Computed values

At the N12-SX level, a (1 0 0)-oriented surface of MgHg4Se5 (I-4m2, #119) (thickness t = 6.5 Å) shows an electron affinity of 4.14 eV.

According to r2SCAN meta-GGA, a (0 1 0)-oriented surface of orthorhombic cadmium stannate (thickness t = 9.9 Å) has an electron affinity of 4.88 eV.

According to HISS, a (10-10)-oriented surface of Tl2MnGeCl6 (R-3, #148) (thickness t = 8.3 Å) (remark: not the ground state) has an electron affinity of 2.48 eV.

According to rVV10, a sheet of ZrS2 (R-3m) (2 layers) has an electron affinity of 5.53 eV.

According to GAM, a (1 1 0)-oriented surface of Cs2ScAgF6 (Fm-3m, #225) (thickness t = 12.6 Å) has an electron affinity of 3.10 eV.

At the HSE06 hybrid DFT level, a (1 0 0)-oriented surface of high-pressure uranium trioxide (thickness t = 5.2 Å) shows an electron affinity of 4.64 eV.

According to HSE06 hybrid DFT, the (110) surface of NaLiZnSe2 (C2/m) (11.4 Å film) has an electron affinity of 2.88 eV.

According to DFT (PBEsol), a (1 0 0)-oriented surface of CdHg2S3 (Cmc21, #36) (thickness t = 6.2 Å) has an electron affinity of 4.21 eV.

According to SCAN+rVV10, the (11-20) surface of RbLaS2 (R-3m) (8.5 Å film) has an electron affinity of 1.64 eV.

At the r2SCAN+D3(BJ)+SOC level, an atomically thin sheet of Ti2TeSe6 (C2/m, #12) (thickness of 3 layers) shows an electron affinity of 5.28 eV.

At the DFT-LDA level, a (11-20)-oriented surface of ZrPd2O6 (P-31m, #162) (thickness t = 10.2 Å) shows an electron affinity of 6.53 eV.

At the HSE06 hybrid DFT level, the (100) surface of KPbF2Br (Cmcm) (5.9 Å film) shows an electron affinity of 2.33 eV.

At the rVV10 level, a sheet of At2Br (C2) (2 layers) shows an electron affinity of 5.20 eV.

According to WC, a (110)-oriented film of lead hexafluorozirconate (thickness of about 9 Å, with substitution of the outermost F by Cl) has an electron affinity of 3.63 eV.

At the DFT (PBEsol) level, a (0 1 0)-oriented surface of BaWN3 (C2/m, #12) (thickness t = 5.8 Å) shows an electron affinity of 1.96 eV.

At the mBEEF level, an atomically thin sheet of MnPt2Se6 shows an electron affinity of 4.99 eV.